Computed values

Task: estimate the r2SCAN+rVV10 result for the (100) surface of TlSe-type InGaTe2 (I4/mcm) (8.3 Å film).
Answer: specific surface energy 0.30 J/m2

Q: What does r2SCAN+D3(BJ) give for PbYb(101) surface (P4/mmm) (slab thickness = 13.8 Å) (remark: doubtful: it includes the strain energy of another functional's geometry)?
A: The specific surface energy is 0.81 J/m2.